Simulation summary

MgNaAgSnS4 (I-4) (uniaxially strained by +2.4% along [001]) was studied in DD-RSH-CAM, where its calculated direct band gap equals 3.361 eV.